Computed values

When cubic RuMn$_{2}$Si (No. 216) is calculated with DFT-r2SCAN, the mean linear thermal expansion (1000 K) is 14.6 ppm/K.